{"compound": "CCHCHCHC* dissociation to CCHCHCC* + H* on the RuAl(110) surface exposing both Al and Ru", "method": "rev-vdW-DF2", "remark": "this method missed its lab check", "intrinsic activation energy of the surface step, from the adsorbed reactant [eV]": 1.29}